First-principles data

[PBEsol] silver(I) nitrate(001) slab [P21212], slab thickness = 20.4 Å: E_vac − E_VBM = 6.31 eV
[r2SCAN] Ag2ZnGeTe4 [I-4], As substituting for Te, 1 in 16: theoretical maximum bandgap in the neighbourhood of the Fermi energy = 0.359 eV, theoretical HOMO-LUMO gap = 0.000 eV
[PBEsol] PrCd2(11-20) slab [P6/mmm], slab thickness = 10.2 Å: surface formation energy = 1.11 J/m2
[PBEsol+DMFT] TaNb4CN4 [I4mm], (110) surface, 4.4 Å film: largest long-lived d-shell local moment in the paramagnetic state = 0.109 Bohr magnetons, instantaneous d-shell moment (maximum over sites) = 1.641 Bohr magnetons, effective mass enhancement = 1.068